Computed values

Q: What does RPBE give for the (1 0 0) surface plane of AlCMn3 [Pm-3m, cubic]?
A: The H adsorption energy (RPBE) is -0.28 eV.

Q: What does band alignment in G0W0 (on r2SCAN's bands) give for the (01-12) surface plane of CMgS2Tm2 [P-3m1, trigonal] (against: TiO2) (remark: 4f levels left out)?
A: The ionization energy (G0W0) is 4.80 eV, the G0W0 electron affinity is 3.43 eV, the G0W0 hole injection barrier from rutile TiO2 is -3.36 eV and the G_0W_0 min(CBO, VBO) vs. rutile TiO2 is -3.36 eV.

Q: What does DFT (r2SCAN) give for ZrGe2 [P6222]?
A: The average energy of a set of vacancies is 2.10 eV.

Task: estimate the r2SCAN+rVV10 result for GeLa2Te [P42/mmc, tetragonal].
Answer: magnetic moment per atom 0.0 μB per atom

Q: What does G0W0 from r2SCAN, with the vacuum from r2SCAN give for the (110) surface of Y3AlO6 [Cmc21]?
A: The G₀W₀ ionization energy (IE) of the lowest-energy facet is 6.79 eV and the G0W0 electron affinity of the most stable surface is 0.05 eV.

Task: estimate the r2SCAN+rVV10 result for the (0 0 1) surface plane of Bi2Sr9Te6 [P-1, triclinic] (remark: may be polar).
Answer: surface energy σ 0.7 J m-2

Task: estimate the DFT (r2SCAN) result for Al3Hf9Li3Ni3Pd5PtSn6 [Cm, monoclinic].
Answer: magnetic moment per atom 0.0 μB per atom

Q: What does r2SCAN+U+rVV10 give for MoO6W [P21/m, monoclinic]?
A: The volumetric mass density is 6.36 g/cm^3 and the energy relative to competing phases is 55 meV atom⁻¹.